Simulation summary

| Formula | System | Theory | Remark | Energy of molecular adsorption, with negative values meaning bound [eV] |
|---|---|---|---|---|
| a-SiO2 with an OH site density of 4.1 sites/nm² | HfCl4 adsorbed on a full inhibitor layer of (3-aminopropyl)triethoxysilane (bound by APTES + H* → SiC7H18NO2* + C2H6O; 1.4 per nm²), lateral cell area: 1.45 nm² | optB88-vdW//r²SCAN+rVV10 | not checked against measurements; one patch of a glass that a learned potential made; the slab has a lower form | -0.88 |
| pristine Ru(0001) | MoO2Cl2 adsorbed on a full inhibitor layer of pyridine (bound by pyridine → pyridine*; 2.5 per nm²), lateral cell area: 1.57 nm² | r²SCAN+rVV10 | not checked against measurements; the inhibitors move aside, over an unknown barrier | -2.45 |
| a-Si3N4 with an areal density of 4.3 per nm² for NH2 and 4.3 per nm² for NH | bis(ethylcyclopentadienyl)ruthenium adsorbed on a full inhibitor layer of 1,2,4-triazole (bound by triazole + NH2* → C2H2N3* + NH3; 3.4 per nm²), lateral cell area: 1.16 nm² | r²SCAN+rVV10 | not checked against measurements; one patch of a glass that a learned potential made; the slab has a lower form | -0.89 |
| pristine (100) surface of TiN | tricarbonyl(2,3-dimethylbutadiene)ruthenium adsorbed on a full inhibitor layer of 3-hexyne (bound by hexyne → C6H9* + ½ H2; 2.8 per nm²), less one molecule per cell,, lateral cell area: 1.78 nm² | optB88-vdW//r²SCAN+rVV10 | not checked against measurements; its electronic state is in doubt; the adsorbed precursor has a lower state, perhaps behind a barrier | -1.06 |
| bare W(110) | tricarbonyl(2,3-dimethylbutadiene)ruthenium adsorbed, 1.13 nm² cell | optB88-vdW//r²SCAN+rVV10 | not checked against measurements | -4.75 |
| amorphous Al2O3 with 7.2 OH per nm² | WF6 adsorbed on a full inhibitor layer of bis(dimethylamino)dimethylsilane (bound by SiMe2(NMe2)2 + H* → SiC4H12N* + C2H7N; 1.8 per nm²), 1.11 nm² cell | rev-vdW-DF2//r²SCAN+rVV10 | not checked against measurements; one patch of a glass that a learned potential made; the slab has a lower form | -0.30 |
| amorphous HfO2 with 6.7 OH per nm² | (tert-butyl)phosphine adsorbed, 1.19 nm² cell | HSE06-D3(BJ)//r²SCAN+rVV10 | not checked against measurements; one patch of a glass that a learned potential made | -1.22 |
| pristine Cu(111) | methoxo(methyl)bis(methylcyclopentadienyl)hafnium adsorbed on a full inhibitor layer of ethanol (bound by EtOH → C2H5O* + ½ H2; 4.7 per nm²), less one molecule per cell,, lateral cell area: 1.48 nm² | optB88-vdW//r²SCAN+rVV10 | not checked against measurements; the inhibitors move aside, over an unknown barrier | -1.17 |